DFT results

Crystal	Space group	Theory	d(log moment)/d(log volume)	Inverse volume compressibility [GPa]
Al2 Fe3 W1	P4/mmm	r2SCAN meta-GGA	1.68	151